Simulation summary

compound; symmetry; case; theory; remark; result; expt.
rutile GeO2; P42/mnm; P on Ge's site; HSE06 + a hydrogenic model with r²SCAN's band mass; "the host's gap may be too narrow; this method missed its lab check"; "transition level above valence band (+1/0) 3.78 eV; transition level below conduction band (+1/0) 0.02 eV"; -
indium monophosphide; -; interstitial Mo; DD-RSH-CAM; "a lower state may be missing; less sure for a partly filled d or f shell; a charge may not be stable; this method missed its lab check"; "transition level above valence band (+3/+2) 0.18 eV; transition level below conduction band (+3/+2) 1.28 eV"; -
gallium mononitride; -; Hg-for-Ga substitution; DD-RSH-CAM; "a charge may not be stable; this method missed its lab check"; "transition level above valence band (+1/0) 0.58 eV; transition level below conduction band (+1/0) 3.06 eV; transition level above valence band (0/-1) 1.10 eV; transition level below conduction band (0/-1) 2.53 eV"; GaN (wurtzite, P63mc): defect level above the valence band = 0.41 eV (for Hg, acceptor, Ga site), defect level above the valence band = 0.41 eV (for Hg, acceptor, Ga site, first of two levels)
beta-trisilicon tetranitride; -; interstitial H, overall spin moment 1 μB when the defect charge is 0, 0 μB when it is -1, metastable arrangement when it is 0; DD-r²SCAN; one charge is never the lowest (negative U); "transition level above valence band (0/-1) 2.49 eV; transition level below conduction band (0/-1) 4.46 eV"; -
ceria (cerium(IV) oxide); Fm-3m; Al-for-Ce substitution; r²SCAN with HSE06 band edges; "r2SCAN misplaces the host's 4f levels; the host's gap may be too narrow; the carriers probably lie mostly on the host's atoms; this method missed its lab check"; "transition level above valence band (+3/+2) 0.64 eV; transition level below conduction band (+3/+2) 2.99 eV; transition level above valence band (+2/+1) 1.05 eV; transition level below conduction band (+2/+1) 2.58 eV; transition level above valence band (+1/-1) 1.59 eV; transition level below conduction band (+1/-1) 2.04 eV"; -
gallium monophosphide; -; H–vacancy defect pair (H_i–V_P), charge-state-specific ground-state geometry; r2SCAN; not checked against measurements; "transition level above valence band (0/-1) 1.32 eV; pressure coefficient of the transition level's height above the valence band (0/-1) 3 meV/GPa; pressure coefficient of the transition level's depth below the conduction band (0/-1) -22 meV/GPa"; -
tetragonal perovskite barium titanium oxide; -; C-for-O substitution, at the 2c position, 2 × Ti at ⟨d⟩ = 1.99 Å; G₀W₀@r²SCAN + r²SCAN relaxation energies; "the perfect host is probably unstable at 0 K; a charge may not be stable; the host's gap is unsure; not converged with the cell's size; not checked against measurements"; transition level above valence band (-1/-2) 2.31 eV; -
gallium(III) antimonide; -; interstitial Mo; HSE06; "an unsure finite-size correction; a lower state may be missing; spin-orbit coupling matters here, and is left out; less sure for a partly filled d or f shell; a charge may not be stable; this method missed its lab check"; "transition level above valence band (+2/+1) 0.04 eV; transition level below conduction band (+2/+1) 0.84 eV"; -
Y3Al5O12 garnet; -; interstitial Ru; DD-RSH-CAM; "a lower state may be missing; less sure for a partly filled d or f shell; the host's gap may be too wide; this method missed its lab check"; "transition level above valence band (+2/+1) 5.06 eV; transition level below conduction band (+2/+1) 3.03 eV; transition level above valence band (+1/0) 5.68 eV; transition level below conduction band (+1/0) 2.41 eV"; -
Pd_Te point defect in suspended monolayer 2H-MoTe2; -; -; HSE06; such values missed their lab check; "transition level above valence band (+1/0) -0.17 eV; transition level below conduction band (+1/0) 1.74 eV; transition level relative to the vacuum level (+1/0) -5.39 eV; transition level above valence band (0/-1) 1.26 eV; transition level below conduction band (0/-1) 0.31 eV; transition level relative to the vacuum level (0/-1) -3.96 eV"; -
ordered PbZr0.5Ti0.5O3; R3m; interstitial P; r²SCAN with HSE06 band edges; "a lower state may be missing; the guest may have taken a host atom's site; the host's gap is unsure"; "transition level above valence band (-1/-3) 2.89 eV; transition level below conduction band (-1/-3) 0.99 eV"; -
carbon; Fd-3m; substitutional N dopant, charge-state-specific ground-state geometry; DD-r²SCAN; -; "transition level above valence band (+1/0) 3.49 eV; pressure coefficient of the transition level's height above the valence band (+1/0) 11 meV/GPa; pressure coefficient of the transition level's depth below the conduction band (+1/0) -6 meV/GPa"; C (diamond, Fd-3m): defect level below the conduction band = 2.2 eV (for N, donor, substitutional N, photoionisation energy, CVD-grown)